According to HSE06, Clᵢ in luzonite Ga₀.₇₅Al₀.₂₅As (chemically ordered alloy) has a nearest-neighbour Cl–Al distance, charge state +1 of 2.20 Å and a nearest-neighbour Cl–Al distance, charge state -1 of 2.27 Å.